Task: estimate the DFT-PBEsol result for 2H-gallium(III) antimonide.
Answer: volume 28.5 Å³/atom

Q: What does MACE-MPA-0 (machine-learned potential) give for BAl₃Sb₂As₂ in Amm2, No. 38?
A: The elastic Debye temperature is 287.7 K.

Q: What does DFT-PBE give for Cr in Im-3m (remark: doubtful)?
A: The lattice constant a is 2.848 Å, the density is 7.478 g/cm³ and the mean distance to the nearest neighbour is 2.466 Å.
When Cr (Im-3m) is measured, a = 2.885 Å (bcc) and the density is 7.19 g/cm³ (wrought metal).

Task: estimate the DFT-r2SCAN result for Ga₂BSbAs₂ in P3m1, No. 156.
Answer: volume 21.2 Å³/atom

Q: What does PET-MAD-S 1.6 (machine-learned potential) give for Na₂KScF₆ in Fm3̄m, No. 225?
A: The formation energy is -3.34 eV/atom.

Q: What does HSE06@PBE give for WMo3S3Te5 in Pm (+0.8% biaxial strain in the (001) plane)?
A: The theoretical smallest direct gap is 1.387 eV.

Task: estimate the DFT-PBEsol result for HfZrTi₂O₈ in P2, No. 3 (remark: doubtful: it includes the strain energy of another functional's geometry).
Answer: formation energy -3.40 eV/atom

Q: What does DFT (LDA) give for SnBi₂P₂I₂ in R3m, No. 160?
A: The volume is 27.9 Å³/atom.